First-principles data

When rhombohedral Ag$_{2}$In (space group R3m, rhombohedral) is calculated with LDA, the density of states within about 0.2 eV of the Fermi level is 0.306 states/eV per atom.

When orthorhombic LiGeNO (space group Pmmn, orthorhombic) is calculated with RS-DDH, the theoretical smallest direct gap is 3.814 eV.

We ran MACE-MPA-0 (machine-learned potential) on LiLa2NbO6 (space group P21/c) (-0.5% biaxial strain in the (001) plane) and found that its volume is 13.2 Å³ per atom.

We ran PBEsol on tetragonal ScPtCu (space group I4mm, tetragonal) and found that its density of states within about 0.2 eV of the Fermi level is 0.534 states/eV per atom, its mean Fermi velocity is 4.265 10⁵ m/s, its shear modulus (Hill average) is 38.18 GPa, its Young's modulus (Hill average) is 105.2 GPa, its elastic constant C11 is 157.4 GPa and its elastic constant C12 is 145.6 GPa.

When V3InC2 (space group P63/mmc) is calculated with PBEsol, the bulk modulus is 198 GPa.

We ran OFR2 on tetragonal ZrVSn (space group P4/nmm, tetragonal) and found that its density of states within about 0.2 eV of the Fermi level is 0.526 states/eV per atom.

When CsCuC2 (space group P42/mmc) (+1.5% uniaxial strain along [110]) is calculated with PBEsol, the lowest optical phonon at the zone centre (negative if imaginary) is 28.01 cm⁻¹, the mean electronic relative permittivity is 3.785 and the long-wavelength refractive index (mean over directions) is 1.946.

When orthorhombic Al$_{4}$P$_{3}$As (space group Amm2, orthorhombic) (-4.5% biaxial strain in the (010) plane, other dimensions held) is calculated with HSE06, the theoretical band gap is 1.53 eV.